Q: What does r2SCAN+rVV10 give for a neutral N atom on Si's site in adsorbate-free Si(001)-(2×1) strained biaxially by +3.0% in the surface plane (2.51 nm² cell) (remark: this method missed its lab check; a bare dimer is flat rather than buckled in some state; includes a rearrangement of the surface; on this stretched face a flat dimer may be lower)?
A: The segregation energy from layer 9 to layer 3 (beneath a dimer row), negative if favorable is -2.05 eV and the segregation energy from layer 9 to layer 6, negative if favorable is 0.12 eV.